Calculated properties

Q: What does r2SCAN + T-matrix and Boltzmann transport give for an Au_{C} center in diamond (carbon) (charge state 0, 3 unpaired spins) (remark: this method missed its lab check; leaves out scattering by the defect's spin or reorientation)?
A: The n_defect for a 10% reduction in κL at 300 K is 1.4e+18 cm⁻³ and the n_defect for a 50% reduction in κL at 300 K is 1.8e+19 cm⁻³.

Task: estimate the r2SCAN + T-matrix and Boltzmann transport result for F on N's site in wurtzite InN in P63mc (charge +2, no free-carrier scattering, averaged over directions) (remark: this method missed its lab check on dopants that give free carriers; the defect's scattering is probably a little low).
Answer: n_defect for a 10% reduction in κL at 300 K 5.6e+18 cm⁻³ and n_defect for a 50% reduction in κL at 300 K 8.2e+19 cm⁻³

Q: What does PBEsol (partly with r2SCAN force constants) + T-matrix and Boltzmann transport give for a Se_{C} center in β-silicon carbide (charge state +2, free-carrier scattering neglected) (remark: the same calculation in r2SCAN missed its lab check on dopants that give free carriers; the defect's scattering is probably a little low; may not be converged in the phonon mesh)?
A: The n_defect for a 10% reduction in κL at 300 K is 2.1e+18 cm⁻³ and the n_defect for a 50% reduction in κL at 300 K is 5.1e+19 cm⁻³.

Q: What does HSE06 (partly with r2SCAN force constants) + T-matrix and Boltzmann transport give for a Mgᵢ center in wurtzite aluminum nitride in No. 186 (+2 charge state, excluding phonon scattering by free carriers, isotropic average) (remark: the same calculation in r2SCAN missed its lab check on dopants that give free carriers; the defect's scattering is probably a little low)?
A: The n_defect for a 10% reduction in κL at 300 K is 7.8e+18 cm⁻³ and the n_defect for a 50% reduction in κL at 300 K is 1.3e+20 cm⁻³.

Q: What does r2SCAN + T-matrix and Boltzmann transport give for a vacancy on O's site in ZnInGaO4 in R3m (ordered model, (1 Zn + 3 In)-coordinated O site, neutral, averaged over directions) (remark: this method missed its lab check; the real, disordered material conducts heat much less well; a lower structure may have been missed; this charge state may not be the stable one)?
A: The n_defect for a 10% reduction in κL at 300 K is 1.5e+19 cm⁻³ and the n_defect for a 50% reduction in κL at 300 K is 4e+20 cm⁻³.

Q: What does r2SCAN + T-matrix and Boltzmann transport give for a N_{O} center in argutite (germanium dioxide) (-1 charge state, excluding phonon scattering by free carriers, isotropic average) (remark: this method missed its lab check on dopants that give free carriers; the defect's scattering is probably a little low)?
A: The n_defect for a 10% reduction in κL at 300 K is 2.8e+20 cm⁻³.

Q: What does HSE06 (partly with r2SCAN force constants) + T-matrix and Boltzmann transport give for a Niᵢ center in cubic boron arsenide (zero net charge) (remark: the same calculation in r2SCAN missed its lab check)?
A: The n_defect for a 10% reduction in κL at 300 K is 1.2e+18 cm⁻³ and the n_defect for a 50% reduction in κL at 300 K is 1.2e+19 cm⁻³.

Task: estimate the r2SCAN + T-matrix and Boltzmann transport result for a Liᵢ center in cubic boron nitride (charge state +1, free-carrier scattering neglected) (remark: this method missed its lab check on dopants that give free carriers; the defect's scattering is probably a little low).
Answer: n_defect for a 10% reduction in κL at 300 K 2.6e+19 cm⁻³ and n_defect for a 50% reduction in κL at 300 K 4.8e+20 cm⁻³

Q: What does HSE06 (partly with r2SCAN force constants) + T-matrix and Boltzmann transport give for interstitial Li in diamond cubic Si in Fd-3m (charge +1, no free-carrier scattering) (remark: the same calculation in r2SCAN missed its lab check on dopants that give free carriers)?
A: The n_defect for a 10% reduction in κL at 300 K is 5.3e+19 cm⁻³.

Q: What does r2SCAN + T-matrix and Boltzmann transport give for a Mgᵢ center in B3 aluminum arsenide (charge state +2, free-carrier scattering neglected) (remark: this method missed its lab check on dopants that give free carriers; the defect's scattering is probably a little low)?
A: The n_defect for a 10% reduction in κL at 300 K is 6.7e+18 cm⁻³ and the n_defect for a 50% reduction in κL at 300 K is 1.1e+20 cm⁻³.

Task: estimate the HSE06 (partly with r2SCAN force constants) + T-matrix and Boltzmann transport result for a Hᵢ center in cubic magnesium oxide in No. 225 (charge state -1, free-carrier scattering neglected) (remark: the same calculation in r2SCAN missed its lab check on dopants that give free carriers; the defect's scattering is probably a little low).
Answer: n_defect for a 10% reduction in κL at 300 K 2.9e+19 cm⁻³ and n_defect for a 50% reduction in κL at 300 K 4.2e+20 cm⁻³

Q: What does HSE06 (partly with r2SCAN force constants) + T-matrix and Boltzmann transport give for a Cr_{Be} center in wurtzite beryllium oxide (orientation-averaged, defect charge -1, spin moment 5 μB, neglecting scattering by free electrons and holes) (remark: the same calculation in r2SCAN missed its lab check on dopants that give free carriers; the defect's scattering is probably a little low; leaves out scattering by the defect's spin or reorientation)?
A: The n_defect for a 10% reduction in κL at 300 K is 5.1e+18 cm⁻³ and the n_defect for a 50% reduction in κL at 300 K is 6.5e+19 cm⁻³.